Computed values

With r2SCAN, we obtain for Na3Ba2N (space group P-3m1) a ρ(300 K) of 20 micro-ohm cm.
With r2SCAN, we obtain for MoPrC₂ (space group Pnma, #62) (remark: 4f moments left out) a net magnetization of 0.0 μB per atom.
With r²SCAN+U, we obtain for Cr₃Ga₅O₁₂ (space group I2₁3, #199) a net magnetization of 0.5 μB per atom.
With HSE06, we obtain for ordered Mg₀.₅Hg₀.₅O (space group P6₃/mmc, #194) a calculated Eg^dir of 3.53 eV, a calculated density of 7.94 g/cm^3 and an energy relative to the most stable decomposition products of 16 meV/atom.
With G0W0 from r²SCAN (with r²SCAN's spin-orbit coupling added), we obtain for WSr₃O₆ (space group P2₁/c, #14) a calculated min. direct gap (G0W0, incl. SOC) of 5.24 eV and a calculated energy of the minimum direct gap above Eg in G₀W₀ with SO coupling of 0.18 eV.
Calculations on Ti₂CaSrO₆ (space group Cmcm, #63) with an independent-particle absorption spectrum (r²SCAN, shifted to HSE06's gap) yield a refractive-index anisotropy at 589 nm of 0.028, a refractive index at 589 nm of 2.32 and a calculated energy of the absorption threshold above the fundamental gap of 0.26 eV.
With r2SCAN, we obtain for MgNa₂SiO₄ (space group Pc, #7) a formation energy per atom of -2.7 eV atom⁻¹.
Calculations on GaSrH₅ (space group P4/nmm, #129) with r²SCAN+rVV10 yield a calculated band gap of 1.2 eV.
With r2SCAN, we obtain for Tl3In3TeS2 (space group P31m) a formation energy per atom of -0.4 eV atom⁻¹.
With r²SCAN+rVV10, we obtain for SnNiLuLi (space group F4̄3m, #216) a net magnetization of 0.0 μB per atom.
With PBEsol, we obtain for Li3AlF6 (space group R3) a high-frequency relative permittivity of 2.03, a wavenumber of the lowest optical phonon at the Γ point of 153 cm^-1, a highest Γ-point phonon frequency including LO–TO splitting of 708 cm^-1 and a dielectric factor 1/ε∞ − 1/ε0 in the Fröhlich coupling of 0.362.
With PBEsol, we obtain for ordered W₀.₇₅Mo₀.₂₅C (space group P6̄m2, #187) a minimum eigenvalue of the electron-phonon resistivity tensor ρe-ph at 300 K of 10.08 micro-ohm cm, a ratio of the resistivity along the least conductive direction to that along the most conductive of 1.06 and an electrical resistivity of a square nanowire 8 nm wide at 300 K of 28.1 micro-ohm cm.
Calculations on MgZrPt2 (space group Fm-3m) with r²SCAN, for the best-conducting or the mean polarisation (remark: above a zero of ε1 at 2.25 eV that is too damped to count) yield an energy ħω_pl of the lowest plasma resonance (highest-conductivity or mean polarisation) of 12.23 eV.
Calculations on LaY2SnPo2 (space group P-3m1) with r²SCAN+rVV10 yield a cell volume per atom of 33 Å3/atom.
Calculations on Ca₃CdTe₄O₁₂ (space group P1̄, #2) with r2SCAN yield a formation energy per atom of -1.9 eV atom⁻¹.
Calculations on CaIn6N (space group P4/nmm) with a learned potential, which relaxed it where DFT didn't yield a volume after relaxation with a machine-learning potential only of 22.88 Å3/atom, a ΔEf (MLIP-only relaxation) of -0.202 eV atom⁻¹ and an energy above hull after MLIP-only relaxation of 48 meV/atom.